SCAN predicts that GaBN2 (P3m1) has an electron effective mass of 0.35 m_e.
MGGAC predicts that Ga$_{8}$P$_{7}$As (Fmm2) (remark: doubtful) has an electron effective mass of 0.39 m_e.
r2SCAN+D4 gives C$_{18}$H$_{4}$F$_{4}$N$_{4}$Te$_{4}$ (P-1) an electron effective mass of 1.80 m_e.
hybrid DFT (HSE06) gives CsAlAsH (P3m1) (+2.4% biaxial strain in the (0001) plane) an electron effective mass of 0.18 m_e.